{"formula": "TiCrAlC", "sg": "P-6m2", "case": "neutral Al-on-Cr antisite, 32-atom cell, from the pure elements", "xc": "PET-OMat-S (machine-learned potential)", "formation enthalpy [eV]": 0.93}
{"formula": "MnPd14Ag", "sg": "P4/mmm", "case": "neutral Pd vacancy (site 2 of 5), 32-atom cell, from the pure elements", "xc": "r2SCAN", "formation enthalpy [eV]": 1.15}